{"formula": "hydroxylated α-cristobalite SiO2(101) (single silanols, 4.9 OH/nm²)", "case": "band of the O-H stretch of OH bonded to Si (one mode per cell) at the reacting site before the step O-SiMe3* + SiCl4 → O-SiCl3* + SiMe3Cl (earlier: SiMe3(NMe2) binds at O-H and loses NMe2 as HNMe2), cell area 1.6 nm²", "xc": "PBEsol", "remark": "not checked against measurements; rough, from few k-points", "in-plane IR intensity per cell (x + y) [km/mol]": 250}